* PtIr2O6 (Pmn21, no. 31): r²SCAN density 11.70 g/cc, signed distance to the hull of all other phases (positive above) 3 meV atom⁻¹, crystal binding energy relative to isolated atoms 4.95 eV per atom, density of states at the Fermi level 0.32 per eV per atom
* AlZrMoS5 (P3, no. 143): r²SCAN+rVV10 density 3.86 g/cc, signed distance to the hull of all other phases (positive above) 69 meV atom⁻¹, crystal binding energy relative to isolated atoms 5.18 eV per atom, density of states at the Fermi level 0.17 per eV per atom
* KNaNpO3 (P-1, no. 2): r²SCAN density 6.08 g/cc, signed distance to the hull of all other phases (positive above) -21 meV atom⁻¹, crystal binding energy relative to isolated atoms 5.12 eV per atom
* Ag4Se (P-1): r²SCAN+rVV10 density 8.47 g/cc, signed distance to the hull of all other phases (positive above) 85 meV atom⁻¹, crystal binding energy relative to isolated atoms 3.07 eV per atom, density of states at the Fermi level 0.26 per eV per atom
* LiMn2N3 (R-3m, no. 166): r²SCAN density 4.34 g/cc, signed distance to the hull of all other phases (positive above) 199 meV atom⁻¹, crystal binding energy relative to isolated atoms 4.09 eV per atom, density of states at the Fermi level 0.27 per eV per atom
* A15 Nb3Sb: r²SCAN density 9.03 g/cc, signed distance to the hull of all other phases (positive above) -140 meV atom⁻¹, crystal binding energy relative to isolated atoms 5.82 eV per atom, density of states at the Fermi level 0.33 per eV per atom; vs expt.: density 9.126 g/cm³ (β-W)
* SrZnSb3 (P21/m), no spin: r²SCAN density 5.54 g/cc, crystal binding energy relative to isolated atoms 2.66 eV per atom, density of states at the Fermi level 0.401 per eV per atom
* U3N5 (P21/c): r²SCAN density 11.36 g/cc, signed distance to the hull of all other phases (positive above) -2 meV atom⁻¹, crystal binding energy relative to isolated atoms 6.71 eV per atom
* Fe3CoB3 (I-4m2): r²SCAN density 7.12 g/cc, signed distance to the hull of all other phases (positive above) 153 meV atom⁻¹, crystal binding energy relative to isolated atoms 5.44 eV per atom, density of states at the Fermi level 0.46 per eV per atom
* Cu2TiO3(SeO3) (P-1, no. 2): r²SCAN+rVV10 density 4.71 g/cc, signed distance to the hull of all other phases (positive above) 84 meV atom⁻¹, crystal binding energy relative to isolated atoms 4.80 eV per atom
* CuMgNi2O4 (C2/m, no. 12): r²SCAN+U density 5.97 g/cc, signed distance to the hull of all other phases (positive above) 36 meV atom⁻¹
* BiAuHfTe4 (P-3m1, no. 164): r²SCAN+rVV10 density 8.32 g/cc, signed distance to the hull of all other phases (positive above) 116 meV atom⁻¹, crystal binding energy relative to isolated atoms 3.71 eV per atom, density of states at the Fermi level 0.23 per eV per atom
* MgAl2O4 (I-42m): r²SCAN density 2.83 g/cc, signed distance to the hull of all other phases (positive above) 193 meV atom⁻¹, crystal binding energy relative to isolated atoms 5.96 eV per atom; vs expt.: MgAl2O4 (Fd-3m): density 3.6 g/cm³, cohesive energy 6.101 eV per atom
* AlMo4N5 (P63mc, no. 186): r²SCAN density 8.24 g/cc, signed distance to the hull of all other phases (positive above) 94 meV atom⁻¹, crystal binding energy relative to isolated atoms 5.67 eV per atom, density of states at the Fermi level 0.32 per eV per atom
* Co2Al2S5 (R3m, no. 160): r²SCAN+rVV10 density 3.51 g/cc, signed distance to the hull of all other phases (positive above) 25 meV atom⁻¹, crystal binding energy relative to isolated atoms 4.56 eV per atom
* PtSn3O5 (P2/c, no. 13): r²SCAN+rVV10 density 8.93 g/cc, signed distance to the hull of all other phases (positive above) 64 meV atom⁻¹, crystal binding energy relative to isolated atoms 5.06 eV per atom, density of states at the Fermi level 0.07 per eV per atom